{"formula": "TiI₄* → TiI₃* + I* on Si-terminated C54-TiSi₂(111) with preadsorbed N(CH₃)₂ at 3.7 nm⁻²", "case": "supercell area of 1.36 nm²", "xc": "rev-vdW-DF2", "remark": "the surface itself rearranges; the layer rearranges into a higher form than its reference, and a lower one may exist", "transition-state Ti–I bond length for the bond being broken [angstrom]": 3.56, "absolute value of the transition-state imaginary frequency, frozen slab [cm^-1]": 25, "q_Bader(ads) at the TS [e]": -0.54, "zero-point energy correction to the forward activation energy [eV]": -0.01}